Simulation summary

compound & space group & system & measured & method & remark & result \\
\hline
Al2As6BGa3 & C2 & - & - & r2SCAN & - & lattice constant a 5.521 Å; lattice constant b 16.59 Å; lattice constant c 5.527 Å; β of the conventional cell 90.04 ° \\
ordered Cs1.5Li1.5As & R-3m & Te(As) defect, substituted fraction x = 1/8 & - & PBEsol & - & lattice constant a 6.435 Å; lattice constant c 22.44 Å; mean distance from the doped site to its 3 nearest neighbours 2.661 Å; change in volume per atom 2.368 % \\
FePdNi & I4mm & - & - & r2SCAN & - & lattice constant a 2.657 Å; lattice constant c 10.71 Å \\
half-Heusler GePdZr & - & Pt(Pd) defect, substituted fraction x = 1/16 & - & r2SCAN & - & lattice constant a 6.136 Å; mean distance from the doped site to its 8 nearest neighbours 2.666 Å; change in volume per atom 0.119 % \\
Cd5Mg2STe6 & Cm & - & - & r2SCAN & - & lattice constant a 32.53 Å; lattice constant b 4.551 Å; lattice constant c 6.393 Å \\
AsCTi2 & R-3m & - & - & r2SCAN & - & lattice constant a 3.239 Å; lattice constant c 17.69 Å; density 5.661 g/cm³; mean distance to the nearest neighbour 2.291 Å; shortest distance between two atoms 2.184 Å \\
As4Ca2CoNi3 & C222 & - & - & r2SCAN & - & lattice constant a 5.803 Å; lattice constant b 5.806 Å; lattice constant c 9.621 Å \\
Ba3O9Pt2Sr & P-3m1 & K(Ba) defect (9-fold site), substituted fraction x = 1/6 & - & r2SCAN & - & lattice constant a 5.887 Å; lattice constant c 7.434 Å; mean distance from the doped site to its 9 nearest neighbours 2.965 Å; change in volume per atom -0.372 % \\
NbTi2Zn3 & P4/mmm & Zr(Ti) defect, substituted fraction x = 1/8 & - & r2SCAN & - & lattice constant a 2.856 Å; lattice constant c 11.52 Å; mean distance from the doped site to its 12 nearest neighbours 2.842 Å; change in volume per atom 1.673 % \\
FeSi-type GeRu & - & Sn(Ge) defect, 25% Sn substitution & - & r2SCAN & - & lattice constant a 4.940 Å; mean distance from the doped site to its 13 nearest neighbours 2.862 Å; change in volume per atom 5.328 % \\
AlSb & F-43m & Au substituting for Al, 1 in 27 & - & r2SCAN & - & lattice constant a 6.178 Å; mean distance from the doped site to its 4 nearest neighbours 2.690 Å; change in volume per atom 0.033 % \\
AuCs5O2Se & P4/mmm & - & - & r2SCAN & - & lattice constant a 5.900 Å; lattice constant c 9.697 Å \\
Pt3RhSc3 & R-3 & Fe(Rh) defect (14-fold site), substituted fraction x = 1/4 & - & r2SCAN & - & lattice constant a 12.17 Å; lattice constant c 5.601 Å; mean distance from the doped site to its 14 nearest neighbours 2.929 Å; change in volume per atom -0.294 % \\
AsGaInSb & Pmn2_1 & Al(Ga) defect, substituted fraction x = 1/8 & - & r2SCAN & - & lattice constant a 4.304 Å; lattice constant b 8.718 Å; lattice constant c 6.079 Å; mean distance from the doped site to its 4 nearest neighbours 2.552 Å; change in volume per atom -0.007 % \\
BF5Ni & C2/c & Cl(F) defect (site 1 of 3), substituted fraction x = 1/20 & - & r2SCAN & not the ground state & lattice constant a 7.427 Å; lattice constant b 7.234 Å; lattice constant c 7.370 Å; mean distance from the doped site to its 2 nearest neighbours 2.223 Å; change in volume per atom 5.679 % \\
Ag3Ca2Mg & P-3m1 & - & - & r2SCAN & - & lattice constant a 5.068 Å; lattice constant c 12.30 Å \\
InPbRh3S2 & R-3m & - & a = 5.62, c = 13.69 Å (hexagonal) & r2SCAN & - & lattice constant a 5.688 Å; lattice constant c 13.81 Å \\
C2GaHf4Se & P-6m2 & Pb(Ga) defect, substituted fraction x = 1/4 & - & r2SCAN & - & lattice constant a 3.365 Å; lattice constant c 13.26 Å; mean distance from the doped site to its 6 nearest neighbours 3.022 Å; change in volume per atom 1.317 % \\
F3K3O3W & R3 & Cl(O) defect, substituted fraction x = 1/9 & - & HSE06 & - & lattice constant a 6.283 Å; lattice constant c 15.82 Å; mean distance from the doped site to its nearest neighbour 2.454 Å; change in volume per atom 3.884 % \\
L10 IrV & - & Pd(V) defect, substituted fraction x = 1/16 & - & PBEsol & - & lattice constant a 2.718 Å; lattice constant c 3.653 Å; mean distance from the doped site to its 12 nearest neighbours 2.683 Å; change in volume per atom 0.358 % \\
Cd5S2Se2Te & Cm & Sb substituting for Te, 1 in 4 & - & r2SCAN & - & lattice constant a 22.56 Å; lattice constant b 4.239 Å; lattice constant c 6.184 Å; mean distance from the doped site to its 4 nearest neighbours 2.765 Å; change in volume per atom -0.246 % \\
HgPbSn2Te4 & P2/m & - & - & r2SCAN & - & lattice constant a 7.790 Å; lattice constant b 4.470 Å; lattice constant c 7.816 Å; β of the conventional cell 110.3 ° \\
Ga3Mg2Pd & P6_3/mmc & Cd(Ga) defect, substituted fraction x = 1/18 & - & r2SCAN & - & lattice constant a 5.248 Å; lattice constant c 8.515 Å; mean distance from the doped site to its 6 nearest neighbours 2.717 Å; change in volume per atom 1.189 % \\
Cd3Mg2S3Se2 & Imm2 & Cl(S) defect (site 2 of 3), substituted fraction x = 1/9 & - & r2SCAN & - & lattice constant a 4.202 Å; lattice constant b 4.232 Å; lattice constant c 29.40 Å; mean distance from the doped site to its 4 nearest neighbours 2.728 Å; change in volume per atom 2.172 % \\